RPBE//rev-vdW-DF2 gives the surface reaction Al(CH3)3Cl_ads → Al(CH3)3_ads + Cl_ads on single-crystal Rh(211) (remark: this method puts whole depositions too far uphill; a pose with a barely broken bond is lower) a reaction energy for separately adsorbed reactants and products of -0.88 eV.